We ran r²SCAN+rVV10 on the reaction O-SnMe3* + H2O → O-SnMe2(OH)* + CH4 (co-reactant's ligand exchange; following O-H* + SnMe4 → O-SnMe3* + CH4; the grafted Sn is bonded to one O of the surface) on amorphous InGaZnO4 with 6.9 OH per nm² (1.16 nm² cell) (remark: this method missed its lab check on barriers; a lower path may exist; one patch of a glass that a learned potential made) and found that its activation barrier (from the adsorbed state) is 1.64 eV, its transition-state energy (relative to the separated reactants) is 0.78 eV, its reverse barrier (from the adsorbed products) is 1.84 eV and its overall barrier (largest rise from any state to a later one, desorption included) is 1.64 eV.